Simulation summary

compound & symmetry & system & functional & remark & result \\
\hline
surface step CH$_3$N(CH$_2$)NH$_2$* + O* → CH$_3$N(CH)NH$_2$* + OH* on the (110) face of tungsten & - & - & rev-vdW-DF2 & this method missed its lab check & reaction barrier referenced to the separately adsorbed reactants 1.30 eV \\
TaI$_5$ + Zn(C$_2$H$_5$)$_2$ → Ta(C$_2$H$_5$)I$_4$ + Zn(C$_2$H$_5$)I (gas-phase ligand exchange) & - & - & PBE0-D3(BJ)//ωB97X-D3(BJ) & not checked against measurements & Δ$_r$H(298 K) -64.0 kJ mol⁻¹ \\
substitutional N on the O site in amorphous In-Zn-O (In:Zn = 1:3) & - & at an O site originally bonded to Zn at 2.02 Å, In at 2.11 Å, In at 2.11 Å, In at 2.45 Å & HSE06 & a learned potential made the glass; not checked against measurements, and a related check on crystals missed; a single hole may be bound too weakly; one site in one model & donor ionization energy (0/+) 0.62 eV; (-/0) acceptor level below the conduction band 0.40 eV; (0/+) donor level above the valence band 1.45 eV; acceptor ionization energy (-/0) 1.67 eV \\
CN* → C* + N* on Ru(10$\bar{1}$5) & - & - & rev-vdW-DF2 & not checked against measurements & energy change of the surface reaction, each species adsorbed on its own -0.02 eV \\
wurtzite gallium nitride & P6$_3$mc, #186 & point defect $\mathrm{N_{Ga}}$, charge -1, spin 1/2, about Cs symmetry, nucleus: Ga with 4 N at 1.86 to 1.97 Å, 3.45 Å from the atom with the most spin & DD-PBE0 on HSE06 geometries & - & nuclear quadrupole coupling constant (NQCC) of gallium-69 -26.9 MHz; net unpaired spin inside the atomic Voronoi polyhedron 0.001 electrons \\
H-passivated InN(0001), except at the reaction site & - & reaction In(CH3)3(g) + NH2* → NH(In(CH3)2)* + CH4(g) (exchange with a surface group; the two bonds swap partners) at a surface In atom, H on three top atoms in four, a neighbouring In bears H, 1.30 nm² cell & rev-vdW-DF2//r2SCAN+rVV10 & not checked against measurements; a lower path may exist; the surface rearranged as it relaxed & activation barrier relative to the adsorbed state 1.06 eV; transition-state energy relative to the separated reactants 0.60 eV; reverse barrier height with respect to the products in their adsorbed state 1.96 eV; overall energy barrier including desorption (largest rise from any state to a later one) 1.06 eV \\
reaction Al(CH3)2Cl(g) → 1/6 Al4C3(s) + 1/3 AlCl3(s) + 3/2 CH4(g) & - & - & rev-vdW-DF2 & this method missed its lab check, putting depositions too far uphill & electronic contribution to the reaction energy -1.28 eV; free energy change of the reaction at 200 °C, 1 bar of each gas -1.12 eV; free energy change of the reaction at 300 °C, 1 bar of each gas -1.09 eV; free energy change of the reaction at 400 °C, 1 bar of each gas -1.06 eV \\
aqueous-phase Si–F bond scission in SiH$_3$-F by water (aided by HF) & - & 3 further explicit waters, etchant at 1 mol/L, associative path & ωB97M-V/C-PCM//B3LYP-D4 & this method missed its lab check & Gibbs energy of activation at 25 °C taken as the largest increase from the reactants or any preceding minimum 67.7 kJ mol⁻¹; log₁₀(k$_{TST}$/s⁻¹) per bond (25 °C, [etchant] = 1 M) 0.9 \\